Computed values

| formula | case | method | remark | result |
|---|---|---|---|---|
| otherwise bare Ge(001)-(2×1) | reaction PH2* → PH* + H* (decomposition of an adsorbed fragment; the group's H moves to a surface Ge atom that is bonded to its site, and its P atom bonds to a surface Ge atom that is bonded to its site) at neighbouring atoms of two dimers in one row (Ge-PH2 and Ge-H), 2.56 nm² surface cell | r2SCAN+rVV10 | - | length of the new H-Ge bond in the product 1.55 Å; length of the new P-Ge bond in the product 2.37 Å |
| Si0.5Ge0.5(100)(2×1) at 1 ML Cl coverage (one Cl on each dimer atom) | reaction Cl* + SiH2Cl2 → H* + SiHCl3, 1.22 nm² supercell | r2SCAN+rVV10 | one random arrangement of the alloy | length of the new H-Ge bond in the product 1.53 Å |